| Formula | Case | Functional | Remark | Initial-state Zn 1s core-level binding energy shift relative to the Zn average in the defect-free film [eV] | Initial-state zinc 1s core-electron binding energy minus that of the same atom without the defect [eV] |
|---|---|---|---|---|---|
| low-density amorphous InGaZnO4 (4.75 g/cm³) | Zn atom (bonded to 4 O; 3.70 Å from the defect) at an O vacancy (charge +2; the missing O was bonded to 2 In and 2 Zn; nearest metals Zn at 1.9 Å, Zn at 2.3 Å, In at 2.3 Å, In at 3.0 Å and Zn at 3.3 Å) | r²SCAN | not checked against measurements; a learned potential made the glass; the structure isn't a minimum in HSE06; includes a lasting rearrangement of the glass; without the cell's charged background, about 0.2 eV higher per unit of positive charge; with the core hole its sign may differ | 0.39 | 0.11 |